According to DD-PBE0 on HSE06 geometries, C incorporated on the O sublattice complexed with Nb incorporated on the Zr sublattice in monoclinic ZrO2 (space group P21/c, No. 14) (charge 0, spin 1/2, on the O site with 4 Zr at a mean 2.21 Å, about C1 symmetry, nucleus: Zr with 6 O at 2.04 to 2.29 Å and 1 C at 2.38 Å, 2.38 Å from the atom with the most spin) (remark: not checked against measurements; this charge is never the stable one) has a ⁹¹Zr nuclear quadrupole coupling constant (NQCC) of -21.5 MHz. According to ωB97X-D3(BJ), the gas-phase oxidative addition Cu(hfac) + H2O → CuH(hfac)(OH) (hfac: hexafluoroacetylacetonate) (remark: a species has a lower, rearranged form) has a 298 K reaction entropy at 1 bar of -146.3 J/(mol K) and a ZPE contribution to the enthalpy of reaction of 1.3 kJ/mol. At the r2SCAN+rVV10 level, the clean Nb(110) surface after uptake of 6.5 N atoms/nm² (lateral cell area of 0.92 nm²) (remark: a rebuilt layer, which a real surface needn't reach; this method missed its lab check on level shifts) shows an E_vac − E_F of 4.20 eV and a modification-induced work function change, ΔΦ of -0.49 eV. According to RPBE//r2SCAN+rVV10, the etch step (*Si)2(*SiH)Si(OH) + HF(g) + HF(g) → (*Si)2SiF(OH) + *SiH2 + HF(g) (HF breaking the Si-Si dimer bond, with a second HF as the proton's relay) on Si(100)-(2×1), with one OH and one H on each dimer, and every OH on the same side of the row (1.18 nm² cell) (remark: not checked against measurements; the surface is metastable, as it has a lower form) has a coadsorption energy of the two molecules before reaction (negative = bound) of -0.76 eV, a ΔE_rxn (separated reactants → separated products) of -0.78 eV, a most favorable ΔE_r among the sites examined, with reactants and products both at infinite separation of -0.83 eV, a reaction energy with products still adsorbed, relative to the separated reactants of -1.04 eV and an E_des(product) of 0.26 eV. At the optB88-vdW//rev-vdW-DF2 level, the reaction SiH2Cl2* → SiHCl2* + H* on Si-terminated CoSi2(111) precovered with 3.6 CO per nm² (1.12 nm² cell) (remark: the same calculation in rev-vdW-DF2 missed its lab check on clean surfaces' barriers) shows a barrier height from the adsorbed reactant to the transition state of 0.92 eV, a reverse E_a relative to isolated adsorbed products of 1.24 eV and an apparent activation barrier, referenced to the gas-phase reactant of 0.34 eV. At the DFT (PBEsol) level, the band of the symmetric Si-Cl stretch of Cl bonded to Si (one mode per cell) at the reacting site after the step O-SiMe3* + SiCl4 → O-SiCl3* + SiMe3Cl (earlier: SiMe3(NMe2) binds at O-H and loses NMe2 as HNMe2) on OH-terminated α-cristobalite SiO2(101) with 4.9 single Si-OH groups per nm² (lateral cell size 1.6 nm²) (remark: the product may have lower forms) shows an average length of the stretching bonds of 2.032 Å. According to r2SCAN+rVV10, AlN, layered hexagonal, buckling suppressed by constraint, cation-site dopants Mg (12.5%) and Ge (12.5%) (zero pressure, one Al36Mg6Ge6N48 SQS) has an average QTAIM atomic charge of Al of 2.52 e, an average QTAIM atomic charge of Ge of 2.14 e, an average QTAIM atomic charge of Mg of 1.71 e and an average QTAIM atomic charge of N of -2.37 e. At the ωB97M-V//ωB97X-D3(BJ) level, the gas-phase dissociative electron attachment e⁻ + V(NtBu)I3 → VI3⁻ + NtBu (remark: not checked against measurements; far from the other functionals; the double hybrid and the other functionals disagree) shows a minimum energy thermochemically required for the reaction at 0 K of -0.04 eV. At the RPBE//rev-vdW-DF2 level, AlClF2 adsorbed on the Al-terminated NiAl(100) surface (remark: the same calculation in rev-vdW-DF2 missed its lab check) shows an energy of adsorption (negative = exothermic) of -2.04 eV and a ΔE_form (ref. Al(s), HCl(g), HF(g), H2(g)) of -5.35 eV. At the DFT (r2SCAN) level, an O atom (neighbours In at 2.16 Å (which has 5 O), In at 2.18 Å (4 O), In at 2.27 Å (5 O), In at 2.30 Å (6 O); 2.48 Å from the defect) at an O vacancy holding one H (charge +1; as H on metal; the missing O was bonded to 2 In and 1 Ga; nearest metals In at 1.9 Å, Ga at 2.0 Å, In at 2.5 Å, In at 3.4 Å and In at 3.4 Å) in amorphous In-Ga oxide (In:Ga = 2:1) (remark: such values missed their lab check; a learned potential made the glass) shows a C_Q (e²qQ/h) of ¹⁷O of -1.90 MHz and an EFG tensor asymmetry of 0.57. According to DFT (r2SCAN), Mg incorporated on the In sublattice complexed with Sn incorporated on the In sublattice in bixbyite In2O3 (space group Ia-3, No. 206) (defect charge 0, 6-fold In site (In–O 2.13–2.23 Å) and 6-fold In site (In–O 2.18 Å)) (remark: such values missed their lab check, which had only other elements) has an initial-state contribution to the In 3d XPS binding-energy shift from the pristine crystal, averaged over 2 atoms 2.9 Å from the defect centre of 0.01 eV, an initial-state In 3d BE shift vs. pristine bulk (one atom, 3.9 Å from defect center) of -0.13 eV and an initial-state In 3d BE shift vs. pristine bulk (one atom, 4.5 Å from defect center) of -0.16 eV. According to r2SCAN with semicore states, an O atom (bonded to 2 In and 1 Ga at 1.81 to 2.03 Å) in amorphous indium gallium oxide with an atomic In:Ga ratio of 1:1 (non-defective cell, melt-quench realization 7) (remark: such values missed their lab check; a learned potential made the glass) has a C_Q (e²qQ/h) of ¹⁷O of 4.90 MHz. At the r2SCAN on r2SCAN+rVV10 geometries level, a Cl atom (in AlClHO; bonded to Al; accepting an H bond from O) of the adsorbed product of the step O-AlCl2* + H2O → O-AlCl(OH)* + HCl (earlier: AlCl3 monomer binds at O-H and loses Cl as HCl) on La2O3(0001) (hexagonal, hydroxylated, 10.0 OH/nm²) (coverage 0.83 × 10¹⁴ cm⁻²) (remark: one of several forms of this termination; the surface is metastable, as it has a lower form; the product may have lower forms) shows an atoms-in-molecules (AIM) charge on Cl in the ground state of -0.85 e. At the r2SCAN on HSE06 geometries level, Hg incorporated on the Hf sublattice in monoclinic HfO2 (space group P21/c, No. 14) (charge -1, spin 1/2, about C1 symmetry, nucleus: Hf with 7 O at 2.05 to 2.26 Å, 2.08 Å from the atom with the most spin) shows a Voronoi atomic spin population ρ of -0.004 electrons. At the r2SCAN+rVV10 level, the band of the O-C stretch of CH bonded to two C and O (mixed with the C-C stretch of CH3 bonded to C; one mode per cell) at the reacting site after the step O-AlMe(OiPr)* + H2O → O-Al(OH)(OiPr)* + CH4 (earlier: AlMe2(OiPr) monomer binds at O-H and loses Me as CH4) on amorphous InGaZnO4 with a surface OH density of 6.9 nm⁻² (lateral cell size 1.2 nm²) (remark: one small patch, and a learned potential made the glass; the product may have lower forms) shows an average length of the stretching bonds of 1.461 Å, an axial component of the bond's Cartesian interatomic force constant of 13.6 eV/Å² and a band composition (share of the assigned motion) of 51 %. According to r2SCAN+rVV10, the etch step (*Ge)GeBr3 + Br(g) → *Ge• + GeBr4(g) (Br• breaking the last Ge-Ge back bond; once the site has reacted with 2 HBr) on mono-H-terminated Ge(100)-(2×1) (one H bonded to each dimer atom) (lateral cell area of 1.28 nm²) (remark: a structure isn't fully relaxed; without the halogen atom's spin-orbit coupling) has a change in zero-point energy from the separated reactants to the separated products of 0.00 eV.